First-principles data

Compound & Space group & Method & Result \\
\hline
barium phosphate & R$\bar{3}$m, #166 & r2SCAN meta-GGA & electron density-of-states effective mass 3.3 m₀; electron effective density of states (Nc) at 300 K 1.5e+20 cm⁻³; splitting between the lowest and second-lowest conduction bands 0.00 eV; effective hole mass 3.1 m₀; m*$_{DOS}$,h 5.0 m₀; effective density of states in the valence band at 300 K 2.8e+20 cm⁻³ \\
B$_5$Be$_2$O$_{11}$Y & Pna2$_1$, #33 & r2SCAN meta-GGA & electron density-of-states effective mass 1.2 m₀; electron effective density of states (Nc) at 300 K 3.3e+19 cm⁻³; splitting between the lowest and second-lowest conduction bands 0.00 eV; effective hole mass 8.1 m₀; m*$_{DOS}$,h 11 m₀; effective density of states in the valence band at 300 K 8.8e+20 cm⁻³ \\
Cl$_5$Rb$_2$STa & I4mm, #107 & r2SCAN+rVV10 & electron density-of-states effective mass 4.0 m₀; electron effective density of states (Nc) at 300 K 2e+20 cm⁻³; splitting between the lowest and second-lowest conduction bands 0.53 eV; effective hole mass 1.9 m₀; m*$_{DOS}$,h 4.2 m₀; effective density of states in the valence band at 300 K 2.1e+20 cm⁻³ \\
Br$_4$Cs$_2$I$_2$Pa & C2/m, #12 & r2SCAN+rVV10 & electron density-of-states effective mass 7.1 m₀; electron effective density of states (Nc) at 300 K 4.7e+20 cm⁻³; spacing of the two lowest conduction bands in the spin channel of the CBM 0.00 eV; opposite-spin CB edge relative to the overall CB minimum 0.49 eV; m*$_{DOS}$,h 19 m₀; effective density of states in the valence band at 300 K 2e+21 cm⁻³ \\